{"formula": "P on C's site with added H near the interface of SiO2 on the polar faces of 4H-SiC", "case": "3.8 Å into the 4H-SiC from interface 1, the Si face, (0001), of 4H-SiC against SiO2", "xc": "r²SCAN", "remark": "one site in one model; the passivant doesn't stay bonded at the defect; not checked against measurements", "passivation reaction energy (negative if exothermic) exchanging atoms with H2 molecules (Fermi level at mid-gap of 4H-SiC) [eV]": 1.87}
{"formula": "dissociation of adsorbed SiClCH3 into SiCH3* and Cl* on Si-terminated Mo5Si3(110)", "xc": "harmonic transition-state theory on RPBE//rev-vdW-DF2", "log10 of the forward rate constant in s⁻¹ (200 °C)": 4.0, "log10 of the forward rate constant in s⁻¹ (300 °C)": 5.6, "log10 of the forward rate constant in s⁻¹ (400 °C)": 6.7, "log10 of the backward rate constant in s⁻¹ (300 °C, per site at unit coverages)": 3.3}
{"formula": "clean Co(0001)", "case": "ordered monolayer of the carboxylic acid C13H10O2 (R-COOH → RCOO* + ½ H2, R = biphenyl-4-yl), 2-molecule cell, 3.81 molecules/nm²", "xc": "optB88-vdW on rev-vdW-DF2 geometries", "remark": "not checked against measurements", "reaction energy per molecule (from the uncoated surface and the gas, negative if favourable) [eV]": -2.04}
{"formula": "4H-SiC", "case": "Ir_Si defect, 4H, q = +1, Si site (4 × C at 1.88–1.89 Å)", "xc": "r²SCAN", "remark": "such values missed their lab check; the frozen core may make Si's shifts 10 to 20% too large", "initial-state Si 2p binding-energy shift from the perfect crystal (mean over 10 atoms 3.1 Å from the defect's centre) [eV]": 0.38}
{"formula": "α-Al2O3", "case": "(Y_Al–N_O) defect complex, lowest-energy configuration for each charge state", "xc": "DD-r2SCAN", "remark": "the pair may not be bound; not checked against measurements", "transition level above valence band (0/-1) [eV]": 4.52, "pressure coefficient of the transition level's height above the valence band (0/-1) [meV/GPa]": 7, "pressure coefficient of the transition level's depth below the conduction band (0/-1) [meV/GPa]": 44}
{"formula": "elementary step Ni(cyclo[CCHCHCHCH])(CH2CHCH2)* → Ni(CH2CHCH2)* + cyclo[CCHCHCHCH]* over Ni2Al3(10-11) with Al termination", "xc": "rev-vdW-DF2", "remark": "this method puts whole depositions too far uphill; an adsorbate's ring lies on the surface, and has nearly left its metal", "reaction energy (each species adsorbed separately) [eV]": -0.26}
{"formula": "H/Si(111) (initially one H atop each surface Si) with 1.7 × 10¹⁴ cm⁻² of added HF", "case": "recoil ejection of F from the surface, kick along the outward normal to the F atom, which has 1 F-Si bond to the surface and lies 0.10 Å below the highest atom, 1.15 nm² cell at 0 K, one trajectory after a recoil of 4.324 eV, the departing fragment being the kicked atoms with any ligands that hung on them, less any that have broken away", "xc": "r2SCAN molecular dynamics", "remark": "may be off, as the trajectory didn't conserve energy well", "kinetic energy of the departing fragment along the normal (at 8.28 fs) [eV]": 3.56, "kinetic energy of the departing fragment along the normal (at 17.27 fs) [eV]": 2.01, "kinetic energy of the departing fragment along the normal (at 35.27 fs) [eV]": 0.16, "kinetic energy of the departing fragment along the normal (at 56.27 fs) [eV]": 0.85, "kinetic energy of the departing fragment along the normal (at 101.27 fs) [eV]": 0.29, "kinetic energy of the departing fragment along the normal (at 218.27 fs) [eV]": 0.07}
{"formula": "AlN in the flat-layer P6_3/mmc-type hexagonal structure (planarity imposed), with Ca on 16.7% and Ge on 16.7% of cation sites", "case": "zero stress, one Al32Ca8Ge8N48 special quasirandom structure (SQS)", "xc": "PBEsol", "remark": "not checked against measurements", "energy relative to the wurtzite phase [meV per formula unit]": 249.2}
{"formula": "a single Fe adatom on Zn(0001)", "xc": "transition-state theory on PBEsol with r2SCAN+rVV10's prefactor", "remark": "the same calculation in r2SCAN+rVV10 missed its lab check on barriers; the prefactor is assumed, and may be tenfold off", "rate per path of exchange with a surface atom (25 °C) [s⁻¹]": 150, "rate per path of exchange with a surface atom (100 °C) [s⁻¹]": 17000, "rate per path of exchange with a surface atom (250 °C) [s⁻¹]": 3.8e+06, "rate per path of exchange with a surface atom (400 °C) [s⁻¹]": 7.7e+07}
{"formula": "MnCl2(10-14)", "case": "reaction Mn* + 2 Cl* + H(Me2amd)(g) → Mn vacancy + MnCl(Me2amd)(g) + HCl(g) (Me2amd = N,N'-dimethylacetamidinate) at a top Mn atom (originally bonded to 5 Cl), simulation cell with a 1.58 nm² cross-section parallel to the surface", "xc": "RPBE//r2SCAN+rVV10", "remark": "r2SCAN+rVV10 missed its lab check on which materials etch", "overall reaction energy per atom removed [eV]": 1.57}
{"formula": "an N dangling bond (backed by three Ga) near the interface of Si3N4 on the polar faces of GaN", "case": "0.9 Å into the GaN from interface 2, the N face, (000-1), of GaN against Si3N4, total charge 0, reaction: N• + H2 → N-H + H", "xc": "r2SCAN+rVV10", "remark": "one path at one site in one model; an end point may not be fully relaxed; not checked against measurements", "reaction energy from separated reactants to separated products [eV]": -0.21}
{"formula": "bixbyite-phase Y2O3(111) after hydroxylation, with 3.1 OH/nm² in bridging positions", "case": "C atom (in C2H6In; bonded to 3 H and In; C-In 2.17 Å) of the adsorbed product of the step O-H* + InMe3 → O-InMe2* + CH4, coverage = 0.52/nm2", "xc": "r2SCAN ΔSCF on r2SCAN+rVV10 geometries", "remark": "its lab check passed, but had no case like this; the product may have lower forms", "core-level C 1s binding energy (from the vacuum level of the adsorbate-free surface, calibrated to one measured line) [eV]": 287.68}
{"formula": "amorphous In-Ga-Zn oxide (In:Ga:Zn = 1:2:1)", "case": "O vacancy (charge +2)", "xc": "r²SCAN", "remark": "not checked against measurements; a learned potential made the glass; with the core hole its sign may differ; some sites aren't minima in HSE06; some sites include a lasting rearrangement of the glass", "scatter (1σ) of the initial-state O 1s binding-energy shift (among 34 sites, each averaged over the O within 4 Å of the defect, relative to the same atoms without it) [eV]": 0.12}
{"formula": "F-terminated amorphous HfO2 (6.7 F nm⁻²)", "case": "surface Hf atom (bonded to 5 O and F, and to C of the adsorbate; 3.4 Å below the adsorbate-free surface's top heavy atom) beside intact adsorbed Ru(EtCp)2, coverage = 0.84/nm2", "xc": "r2SCAN on r2SCAN+rVV10 geometries", "remark": "one small patch, and a learned potential made the glass; the surface is metastable, as it has a lower form", "Bader charge of Hf (ground state) [e]": 2.62}
{"formula": "AlH2* + CuCl* → AlH2Cl* + Cu* on Al/Cu-terminated θ-CuAl2(101)", "xc": "RPBE//rev-vdW-DF2", "remark": "this method puts whole depositions too far uphill", "reaction energy (each species adsorbed separately) [eV]": -0.38}
{"formula": "clean Ru(0001)", "case": "one impact of a neutral 25 eV Kr atom, normal impact, in-plane distance from the aim point 0.77 Å for outermost-layer Ru and 1.30 Å for Ru at depth 2.0 Å, sample at 0 K, depths referenced to the topmost host atom, negative outward", "xc": "r2SCAN molecular dynamics", "remark": "one trajectory, not a mean", "kinetic energy of the projectile (at 53.8 fs) [eV]": 3.76, "kinetic energy of the projectile (at 78 fs) [eV]": 3.43, "kinetic energy of the projectile (at 97.4 fs) [eV]": 4.56, "kinetic energy of the projectile (at 117.1 fs) [eV]": 4.94, "kinetic energy of the projectile (at 155.4 fs) [eV]": 5.03, "kinetic energy of the projectile (at 174.5 fs) [eV]": 5.01}